[PET-OMAD-S (machine-learned potential)] AuAl (010) surface (space group P2₁/m, No. 11), 3.5 Å thick: surface energy = 1.1 J/m2
[r²SCAN] rock-salt CaO (space group Fm-3m), (110) surface, 6.8 Å film (remark: doubtful: it includes the strain energy of another functional's geometry): surface energy = 1.6 J/m2 [lab value: CaO (Fm-3m): mean surface energy 1.31 J/m² (heat of solution)]
[PBEsol] ThCo₂Sn₂ (100) surface (space group P4/nmm, No. 129), 4.4 Å thick: surface energy = 1.1 J/m2
[revPBE] WZ AlAs (101̄0) surface, 17.4 Å thick (remark: doubtful: it includes the strain energy of another functional's geometry): surface energy = 0.6 J/m2
[PBE] ZrTi₂N₃ (010) surface (space group Immm, No. 71), 4.4 Å thick: surface energy = 1.3 J/m2
[PBEsol] karrooite (MgTi2O5) (space group Cmcm), (001) surface, 10.1 Å film (remark: doubtful: it includes the strain energy of another functional's geometry): surface energy = 1.3 J/m2
[PET-OMat-S (machine-learned potential)] ordered Sn₀.₅Ge₀.₅ (100) surface (space group C2/m, No. 12), 10.7 Å thick: surface energy = 0.3 J/m2
[PBE] MnS₂ (001) surface (space group Pa3̄, No. 205), 11.0 Å thick: surface energy = 0.8 J/m2